First-principles data

| crystal | symmetry | case | theory | result |
|---|---|---|---|---|
| ZrPb2O2Se2 | I4/mmm | uniaxial strain ∥ [110]: +3% | r2SCAN | mean electron mass 0.29 m_e |
| RhSn4 | P3121 | +2% biaxial strain in the (11-20) plane | r2SCAN | volume 24 Å³/atom |
| Al5AsSe4 | Immm | - | MACE-MPA-0 (machine-learned potential) | shear modulus (Hill average) 31.70 GPa; Young's modulus (Hill average) 80.63 GPa; Poisson's ratio (Hill average) 0.272; longitudinal speed of sound in a polycrystal 4.800 km/s; transverse speed of sound in a polycrystal 2.686 km/s; elastic Debye temperature 328.6 K |
| Mo2SSe2Te | P3m1 | +1% (0001) biaxial strain | rev-vdW-DF2 | volume 21 Å³/atom |